At the RPBE//rev-vdW-DF2 level, the loss of one H atom from adsorbed SiH4 to the Mo(321) surface, leaving SiH3* and H*, at a chlorine precoverage of 7.2 atoms per nm² (1.11 nm² surface supercell) (remark: an adsorbed state may be short-lived; it may split as it lands; the reactant is unbound in this method, so this means little) shows a barrier height from the adsorbed reactant to the transition state of 0.02 eV.